Computed values

formula  system  theory  La–F bond length (avg.) [Å]  mean lanthanum–oxygen distance for inner-sphere water ligands [Å]  total number of HBs donated to the outer solvating waters  total number of HBs accepted from the outer solvating waters
[LaF5(H2O)]²⁻ anion in water  singlet octahedral complex  B3LYP-D4/C-PCM with 12 explicit outer waters  2.397  2.741  2  9